{"compound": "hydroxylated α-cristobalite SiO2(101) (single silanols, 4.9 OH/nm²)", "system": "reaction Ga-O-H* + LaCp3 → Ga-O-La(C5H5)2* + CpH (next cycle's ligand exchange; following O-H* + GaMe3 → O-GaMe2* + CH4 and then O-GaMe2* + H2O → O-GaMe(OH)* + CH4 and then O-GaMe(OH)* + H2O → O-Ga(OH)2* + CH4; the grafted Ga is bonded to one O and one OH of the surface), cell area 1.63 nm²", "method": "r2SCAN+rVV10", "remark": "not checked against measurements; the reference surface relaxed to a lower form; the starting fragment isn't quite the equation's", "pre-reaction adsorption energy (negative = energetically favorable) [eV]": -1.52, "reaction energy from separated reactants to separated products [eV]": -0.77, "net energy change for adsorption plus surface reaction, starting from separated reactants and excluding product desorption [eV]": -1.68, "desorption energy of the gas-phase product [eV]": 0.90}